Q: What does r²SCAN give for the (110) facet of Cs₄KAu₅ [P4/mmm] (8.8 Å thick)?
A: The electron affinity is 2.38 eV.

Q: What does r²SCAN+rVV10 give for the (100) facet of KGeNO [Pca2₁] (14.4 Å thick)?
A: The electron affinity is 2.21 eV.

Task: estimate the r²SCAN result for the (101̄1) facet of MgGeO₃ ilmenite (12.3 Å thick).
Answer: electron affinity 3.00 eV

Task: estimate the r²SCAN result for the (110) facet of SnS [I4/m] (11.8 Å thick).
Answer: electron affinity 3.95 eV
As measured, SnS (Pnma) has an electron affinity of 3.65 eV (single crystal, 300 K, XPS and IPES).